Calculated properties

When substitutional Pd on the Ga site in GaN (charge +1, spin 1, about C3v symmetry, nucleus: Ga with 4 N at 1.93 to 1.94 Å, 3.24 Å from the atom with the most spin, mean of 6 alike) is calculated with r²SCAN on HSE06 geometries, the ⁶⁹Ga quadrupole coupling constant is 7.16 MHz and the Voronoi spin population of the atom is 0.005 electrons. When Mo on Ga's site in beta-Ga2O3 in C2/m (charge +1, spin 1, on the Ga site with 6 O at a mean 2.00 Å, about C1 symmetry, nucleus: Ga with 6 O at 1.92 to 2.08 Å, 3.09 Å from the atom with the most spin) is calculated with DD-PBE0 on HSE06 geometries, the ⁶⁹Ga quadrupole coupling constant is 12.8 MHz and the Voronoi spin population of the atom is 0.010 electrons.